DFT results

Task: estimate the r²SCAN result for Ru2PdAl3 (space group Cmmm).
Answer: interband part of Im ε(ω) at a photon energy of 3 eV 12 and interband part of Im ε(ω) at a photon energy of 5 eV 6.0

Q: What does r2SCAN+U give for Sr4CrNb3O12 (space group Im-3m)?
A: The interband part of Im ε(ω) at a photon energy of 3 eV is 0.82 and the interband part of Im ε(ω) at a photon energy of 5 eV is 3.3.

Task: estimate the r²SCAN result for HfTa3C4 (space group Pm-3m).
Answer: interband part of Im ε(ω) at a photon energy of 3 eV 5.8 and interband part of Im ε(ω) at a photon energy of 5 eV 14

Task: estimate the r²SCAN result for Na6Au2O (space group Fm-3m).
Answer: interband part of Im ε(ω) at a photon energy of 0.5 eV 2.4, interband part of Im ε(ω) at a photon energy of 0.75 eV 21, interband part of Im ε(ω) at a photon energy of 1 eV 27, interband part of Im ε(ω) at a photon energy of 1.25 eV 9.7, interband part of Im ε(ω) at a photon energy of 1.5 eV 5.8 and interband part of Im ε(ω) at a photon energy of 2 eV 2.1

Q: What does r²SCAN give for Mg3Ni2CuIn3 (space group P-62m)?
A: The interband part of Im ε(ω) at a photon energy of 3 eV is 18 and the interband part of Im ε(ω) at a photon energy of 5 eV is 4.9.

Task: estimate the r²SCAN result for V12MoRu3 (space group P4/mmm).
Answer: interband part of Im ε(ω) at a photon energy of 0.5 eV 84, interband part of Im ε(ω) at a photon energy of 0.75 eV 60, interband part of Im ε(ω) at a photon energy of 1 eV 47, interband part of Im ε(ω) at a photon energy of 1.25 eV 37, interband part of Im ε(ω) at a photon energy of 1.5 eV 40 and interband part of Im ε(ω) at a photon energy of 2 eV 34

Q: What does r²SCAN give for MnNi5 (space group P-62m)?
A: The interband part of Im ε(ω) at a photon energy of 3 eV is 15 and the interband part of Im ε(ω) at a photon energy of 5 eV is 7.7.

Q: What does r²SCAN give for Zr2TeSe (space group P4mm)?
A: The interband part of Im ε(ω) at a photon energy of 0.5 eV is 40, the interband part of Im ε(ω) at a photon energy of 0.75 eV is 22, the interband part of Im ε(ω) at a photon energy of 1 eV is 21, the interband part of Im ε(ω) at a photon energy of 1.25 eV is 20, the interband part of Im ε(ω) at a photon energy of 1.5 eV is 20 and the interband part of Im ε(ω) at a photon energy of 2 eV is 17.

Task: estimate the r²SCAN result for Ca6Pt2Au (space group Immm).
Answer: interband part of Im ε(ω) at a photon energy of 0.5 eV 14, interband part of Im ε(ω) at a photon energy of 0.75 eV 19, interband part of Im ε(ω) at a photon energy of 1 eV 26, interband part of Im ε(ω) at a photon energy of 1.25 eV 29, interband part of Im ε(ω) at a photon energy of 1.5 eV 28 and interband part of Im ε(ω) at a photon energy of 2 eV 16

Q: What does r²SCAN give for Sr2PdPt3Ga4 (space group P-4m2)?
A: The interband part of Im ε(ω) at a photon energy of 3 eV is 6.7 and the interband part of Im ε(ω) at a photon energy of 5 eV is 4.6.

Task: estimate the r²SCAN result for Co6Zn2CN (space group P4/mmm).
Answer: interband part of Im ε(ω) at a photon energy of 3 eV 9.4 and interband part of Im ε(ω) at a photon energy of 5 eV 9.7

Q: What does r²SCAN give for La2Mg15Ag2 (space group R-3m)?
A: The interband part of Im ε(ω) at a photon energy of 0.5 eV is 118, the interband part of Im ε(ω) at a photon energy of 0.75 eV is 66, the interband part of Im ε(ω) at a photon energy of 1 eV is 38, the interband part of Im ε(ω) at a photon energy of 1.25 eV is 32, the interband part of Im ε(ω) at a photon energy of 1.5 eV is 34 and the interband part of Im ε(ω) at a photon energy of 2 eV is 17.

Task: estimate the r²SCAN result for Ni9PtGe2 (space group P4/mmm).
Answer: interband part of Im ε(ω) at a photon energy of 0.5 eV 137, interband part of Im ε(ω) at a photon energy of 0.75 eV 76, interband part of Im ε(ω) at a photon energy of 1 eV 65, interband part of Im ε(ω) at a photon energy of 1.25 eV 43, interband part of Im ε(ω) at a photon energy of 1.5 eV 35 and interband part of Im ε(ω) at a photon energy of 2 eV 23

Task: estimate the r²SCAN result for CaGa2Bi (space group P4/mmm).
Answer: interband part of Im ε(ω) at a photon energy of 0.5 eV 76, interband part of Im ε(ω) at a photon energy of 0.75 eV 93, interband part of Im ε(ω) at a photon energy of 1 eV 61, interband part of Im ε(ω) at a photon energy of 1.25 eV 36, interband part of Im ε(ω) at a photon energy of 1.5 eV 27 and interband part of Im ε(ω) at a photon energy of 2 eV 21

Task: estimate the r²SCAN result for LaIrGa4 (space group Cmcm).
Answer: interband part of Im ε(ω) at a photon energy of 0.5 eV 59, interband part of Im ε(ω) at a photon energy of 0.75 eV 57, interband part of Im ε(ω) at a photon energy of 1 eV 44, interband part of Im ε(ω) at a photon energy of 1.25 eV 35, interband part of Im ε(ω) at a photon energy of 1.5 eV 30 and interband part of Im ε(ω) at a photon energy of 2 eV 21

Q: What does r²SCAN give for Sc2RhPdAl4 (space group Amm2)?
A: The interband part of Im ε(ω) at a photon energy of 3 eV is 12 and the interband part of Im ε(ω) at a photon energy of 5 eV is 9.5.